{"compound": "cubic ScAl", "space_group": "Pm-3m", "system": "V_Sc-V_Al divacancy", "method": "PBEsol + transition-state theory with r2SCAN vibrations", "remark": "the same calculation in r2SCAN missed its lab check on diffusion in compounds", "lg D of the migrating defect, D in cm² s⁻¹, 300 °C": -12.3}
{"compound": "Ni2Al3", "space_group": "P-3m1", "system": "Al on Ni's site paired with one Ni vacancy", "method": "r2SCAN + transition-state theory with r2SCAN vibrations", "remark": "this method missed its lab check on diffusion in compounds; a lower path may exist", "log10 Dd ∥ c (defect diffusivity in cm²/s, T = 300 °C)": -25.3}
{"compound": "orthorhombic calcium monosilicide", "space_group": "Cmcm", "system": "V_Ca-V_Si divacancy", "method": "PBEsol + transition-state theory with r2SCAN vibrations", "remark": "the same calculation in r2SCAN missed its lab check on diffusion in compounds; a lower path may exist", "lg D of the migrating defect in the [100] direction (a axis), D in cm² s⁻¹, 300 °C": -17.2}
{"compound": "PdAl", "space_group": "P213", "system": "Pd vacancy", "method": "PBEsol + transition-state theory with r2SCAN vibrations", "remark": "the same calculation in r2SCAN missed its lab check on diffusion in compounds", "lg D of the migrating defect, D in cm² s⁻¹, 300 °C": -18.8}
{"compound": "surface monovacancy on the (10-12) facet of hcp ruthenium", "system": "ideal cut, lowest-energy termination", "method": "RPBE + transition-state theory with r2SCAN vibrations", "remark": "the same calculation in r2SCAN missed its lab check on pure metals' adatoms", "log10 of the defect diffusion coefficient along [010] in cm²/s at 300 °C": -12.0, "log10 [δ_sD_s (cm³/s)] parallel to [010], 100 °C": -35.1, "log10 [δ_sD_s (cm³/s)] parallel to [010], 300 °C": -26.4, "log10 [δ_sD_s (cm³/s)] parallel to [010], 400 °C": -24.0}
{"compound": "tetragonal Ru2Al3", "space_group": "I4/mmm", "system": "Al_Ru-V_Ru pair", "method": "RPBE + transition-state theory with r2SCAN vibrations", "remark": "the same calculation in r2SCAN missed its lab check on diffusion in compounds; uses lower magnetic states in which it wasn't relaxed", "log10 Dd ∥ c (defect diffusivity in cm²/s, T = 300 °C)": -26.1}
{"compound": "Al3Zr", "space_group": "I4/mmm", "system": "interstitial Al, D023 structure", "method": "PBEsol + transition-state theory with r2SCAN vibrations", "remark": "the same calculation in r2SCAN missed its lab check on diffusion in compounds; a lower path may exist", "log10 Dd ∥ c (defect diffusivity in cm²/s, T = 300 °C)": -12.6}
{"compound": "LaSi2", "space_group": "I41/amd", "system": "La-Si divacancy", "method": "PBEsol + transition-state theory with r2SCAN vibrations", "remark": "the same calculation in r2SCAN missed its lab check on diffusion in compounds; a lower path may exist", "lg D of the defect itself, ⊥ c, 300 °C, D in cm² s⁻¹": -19.4}
{"compound": "orthorhombic zirconium disilicide", "space_group": "Cmcm", "system": "Si_Zr-V_Zr pair", "method": "RPBE + transition-state theory with r2SCAN vibrations", "remark": "the same calculation in r2SCAN missed its lab check on diffusion in compounds; a lower path may exist", "lg D of the migrating defect in the [100] direction (a axis), D in cm² s⁻¹, 300 °C": -26.6}
{"compound": "cubic purple gold", "space_group": "Fm-3m", "system": "Au_Al-V_Al pair", "method": "RPBE + transition-state theory with r2SCAN vibrations", "remark": "the same calculation in r2SCAN missed its lab check on diffusion in compounds", "lg D of the migrating defect, D in cm² s⁻¹, 300 °C": -9.6}
{"compound": "hexagonal tantalum disilicide", "space_group": "P6_222", "system": "Si_i defect", "method": "RPBE + transition-state theory with r2SCAN vibrations", "remark": "the same calculation in r2SCAN missed its lab check on diffusion in compounds", "log10 Dd ∥ c (defect diffusivity in cm²/s, T = 300 °C)": -5.6}
{"compound": "trigonal Pt2Al3", "space_group": "P-3m1", "system": "Al_Pt-V_Pt pair", "method": "PBEsol + transition-state theory with r2SCAN vibrations", "remark": "the same calculation in r2SCAN missed its lab check on diffusion in compounds; a lower path may exist", "log10 Dd ∥ c (defect diffusivity in cm²/s, T = 300 °C)": -29.8}
{"compound": "surface Si vacancy on Si/Zr-terminated ZrSi(111) (CrB structure)", "system": "ideal cut, lowest-energy termination", "method": "RPBE + transition-state theory with r2SCAN vibrations", "remark": "the same calculation in r2SCAN missed its lab check on pure metals' adatoms", "log10 D_defect (cm²/s) at 300 °C, ⊥ [1-10]": -27.5, "lg(δD) for surface mass transport, δD in cm³/s, T = 100 °C, across [1-10], stoichiometric crystal": -77.4, "lg(δD) for surface mass transport, δD in cm³/s, T = 300 °C, across [1-10], stoichiometric crystal": -53.3, "lg(δD) for surface mass transport, δD in cm³/s, T = 400 °C, across [1-10], stoichiometric crystal": -46.6}
{"compound": "RhAl", "space_group": "Pm-3m", "system": "interstitial Rh", "method": "r2SCAN + transition-state theory with r2SCAN vibrations", "remark": "this method missed its lab check on diffusion in compounds", "lg D of the migrating defect, D in cm² s⁻¹, 300 °C": -6.8}
{"compound": "surface Li vacancy on L1_2-Al3Li(110) with Al/Li termination", "system": "top atoms shifted to the lowest form found in the cut's own cell", "method": "PBEsol + transition-state theory with r2SCAN vibrations", "remark": "the same calculation in r2SCAN missed its lab check on pure metals' adatoms; this form of the face wouldn't be stable in equilibrium", "log10 of the defect diffusion coefficient along [001] in cm²/s at 300 °C": -5.1, "lg(δD) for surface mass transport parallel to [001], δD in cm³/s, T = 100 °C, stoichiometric crystal": -21.9, "lg(δD) for surface mass transport parallel to [001], δD in cm³/s, T = 300 °C, stoichiometric crystal": -17.6, "lg(δD) for surface mass transport parallel to [001], δD in cm³/s, T = 400 °C, stoichiometric crystal": -16.4}
{"compound": "adsorbed Ti atom on Si/Ti-terminated TiSi(010) (FeB type)", "system": "ideal cut", "method": "PBEsol + transition-state theory with r2SCAN vibrations", "remark": "the same calculation in r2SCAN missed its lab check on pure metals' adatoms; its lowest form is Ti on Si's site plus Si adatom; may not be converged with the cell's size; uses lower magnetic states in which it wasn't relaxed; this ideal face wouldn't be stable in equilibrium", "log10 of the defect diffusion coefficient along [001] in cm²/s at 300 °C": -16.4, "lg(δD) for surface mass transport parallel to [001], δD in cm³/s, T = 100 °C, stoichiometric crystal": -45.2, "lg(δD) for surface mass transport parallel to [001], δD in cm³/s, T = 300 °C, stoichiometric crystal": -32.2, "lg(δD) for surface mass transport parallel to [001], δD in cm³/s, T = 400 °C, stoichiometric crystal": -28.6}
{"compound": "orthorhombic titanium disilicide", "space_group": "Fddd", "system": "Ti_i defect, with a the shortest axis and c the longest", "method": "RPBE + transition-state theory with r2SCAN vibrations", "remark": "the same calculation in r2SCAN missed its lab check on diffusion in compounds", "lg D of the migrating defect in the [100] direction (a axis), D in cm² s⁻¹, 300 °C": -9.8}
{"compound": "orthorhombic scandium monosilicide", "space_group": "Cmcm", "system": "V_Sc-V_Si divacancy", "method": "RPBE + transition-state theory with r2SCAN vibrations", "remark": "the same calculation in r2SCAN missed its lab check on diffusion in compounds", "log10 Dd ∥ c (defect diffusivity in cm²/s, T = 300 °C)": -12.9}
{"compound": "LiAl", "space_group": "Fd-3m", "system": "Li vacancy", "method": "r2SCAN + transition-state theory with r2SCAN vibrations", "remark": "this method missed its lab check on diffusion in compounds; the barrier is too low for transition-state theory", "lg D of the migrating defect, D in cm² s⁻¹, 300 °C": -3.6}
{"compound": "Al atom adsorbed on the Al-terminated (101) surface of Al4Ca (space group I4/mmm)", "system": "ideal cut, lowest-energy termination", "method": "PBEsol + transition-state theory with r2SCAN vibrations", "remark": "the same calculation in r2SCAN missed its lab check on pure metals' adatoms; this ideal face wouldn't be stable in equilibrium", "log10 D_defect (cm²/s) at 300 °C, ⊥ [010]": -8.4}
{"compound": "tetragonal Al3Hf", "space_group": "I4/mmm", "system": "V_Al-V_Hf divacancy, D022 structure", "method": "RPBE + transition-state theory with r2SCAN vibrations", "remark": "the same calculation in r2SCAN missed its lab check on diffusion in compounds", "lg D of the defect itself, ⊥ c, 300 °C, D in cm² s⁻¹": -13.8}
{"compound": "cubic Al2Sc", "space_group": "Fd-3m", "system": "V_Sc defect", "method": "PBEsol + transition-state theory with r2SCAN vibrations", "remark": "the same calculation in r2SCAN missed its lab check on diffusion in compounds", "lg D of the migrating defect, D in cm² s⁻¹, 300 °C": -10.1}
{"compound": "Cu vacancy in the (100) surface of fcc Cu", "system": "ideal cut", "method": "PBEsol + transition-state theory with r2SCAN vibrations", "remark": "the same calculation in r2SCAN missed its lab check on pure metals' adatoms", "common logarithm of the diffusion coefficient of the individual defect in cm²/s at 300 °C": -6.2, "log10 δD_s (cm³/s) at 100 °C": -24.8, "log10 δD_s (cm³/s) at 300 °C": -19.5, "log10 δD_s (cm³/s) at 400 °C": -18.0}
{"compound": "orthorhombic Ru2Si", "space_group": "Pnma", "system": "Ru_Si-V_Si pair", "method": "r2SCAN + transition-state theory with r2SCAN vibrations", "remark": "this method missed its lab check on diffusion in compounds; its lowest form is Ru vacancy plus 2 × Ru on Si's site; a lower path may exist", "lg D of the migrating defect in the [100] direction (a axis), D in cm² s⁻¹, 300 °C": -32.8}